- amorphous InGaZnO4, In atom (bonded to 6 O; 3.48 Å from the defect) at interstitial H (charge +1; as a hydroxyl; nearest metals In at 2.4 Å, Zn at 2.5 Å, Zn at 2.6 Å, In at 2.6 Å and Ga at 2.7 Å): LAK on r²SCAN geometries (remark: such values missed their lab check, which had only other elements; a learned potential made the glass) quadrupole coupling C_Q of ¹¹⁵In 193 MHz
- gas-phase reaction Ti(iPr)4 → Ti(iPr)3 + iPr: ωB97M-V//PBE0-D3(BJ) bond dissociation enthalpy at 298 K 231.3 kJ/mol, Gibbs energy of reaction at 298 K and 1 bar 174 kJ/mol, Gibbs energy of reaction at 500 K and 1 bar 134 kJ/mol, Gibbs energy of reaction at 700 K and 1 bar 94 kJ/mol
- In-Ga-O in the amorphous phase (In:Ga at. ratio 2:1), Ga atom (bonded to 4 O; 3.10 Å from the defect) at an O vacancy holding one H (charge +1; as H on metal; the missing O was bonded to 2 In and 1 Ga; nearest metals In at 1.9 Å, In at 2.1 Å, Ga at 2.6 Å, Ga at 3.1 Å and Ga at 3.3 Å): DFT (r2SCAN) (remark: such values missed their lab check; a learned potential made the glass) quadrupole coupling C_Q of ⁷¹Ga 20.7 MHz, field-gradient asymmetry η 0.50
- amorphous Al2O3 with 7.2 OH/nm², reaction O-H* + Ru(EtCp)2 → O-Ru(EtCp)* + EtCpH (Ru(EtCp)2 = bis(ethylcyclopentadienyl)ruthenium) at a full inhibitor layer of bis(dimethylamino)dimethylsilane (bound by SiMe2(NMe2)2 + H* → SiC4H12N* + C2H7N; 1.8 per nm²), 1.11 nm² cell: r²SCAN+rVV10 (remark: one patch of a glass that a learned potential made; the slab has a lower form) Bader charge of the reacting O atom at the transition state -1.39 e, Bader charge of the reacting H atom at the transition state 0.38 e, Bader charge of the reacting Ru atom at the transition state 0.84 e, Bader charge of the reacting C atom at the transition state -0.17 e
- gas-phase dissociation ZrCl3(acac) → ZrCl3 + acac, acac: acetylacetonato: r²SCAN-D4//ωB97X-D3(BJ) (remark: not checked against measurements) bond dissociation energy at 0 K 5.10 eV
- dissociation of SF4Br into SF4 and Br in the gas phase: r²SCAN-D4//ωB97X-D3(BJ) (remark: not checked against measurements; a species has a lower, rearranged form; the neutral has a lower form) bond dissociation energy at 0 K -0.31 eV
- gaseous AlMe3(C2H4)⁺, doublet, cation of: (ethylene)trimethylaluminium: ωB97X-D3(BJ) zero-point energy 4.322 eV
- CF3CF=CHF → CHFCFCF2 + F (gas phase), parent molecule: (Z)-1,2,3,3,3-pentafluoropropene: PBE0-D3(BJ)//ωB97X-D3(BJ) (remark: not checked against measurements) bond dissociation energy at 0 K 4.80 eV
- gas-phase dissociative ionization e⁻ + VMe4 → VMe3⁺ (rearranged) + CH3 + 2 e⁻: PBE0-D3(BJ)//ωB97X-D3(BJ) (remark: not checked against measurements) thermochemical threshold energy at 0 K 8.66 eV
- gas-phase dissociation SnHMe2⁻ → SnHMe + CH3⁻: ωB97M-V//ωB97X-D3(BJ) (remark: not checked against measurements) dissociation energy at 0 K 3.27 eV
- reaction SiH(GeH3)F-H + F⁻ (Si-H cleavage, aqueous, SiGe cluster model), 3 further explicit waters, etchant at 1 mol/L, associative path: LC-ωPBE-D3(BJ)/SMD//B3LYP-D4 (remark: this method missed its lab check; no saddle was found, so a constrained structure stands in for it; in ωB97M-V/SMD it lies below a neighboring minimum, so is no barrier from that side) Gibbs energy of the first transition state relative to the separated reactants (Si-F forms, 25 °C) 31.4 kJ/mol
- the reaction RuHCl(CO)3* + H* → RuCl(CO)3* + H2* on Ru(0001): harmonic transition-state theory on rev-vdW-DF2 (remark: this method missed its lab check on barriers; a ligand is bound by another atom than usual; only an estimate, as no saddle converged) log10 of the forward rate constant in s⁻¹ (200 °C, per site at unit coverages) 5.6, log10 of the forward rate constant in s⁻¹ (300 °C, per site at unit coverages) 7.3, log10 of the forward rate constant in s⁻¹ (400 °C, per site at unit coverages) 8.5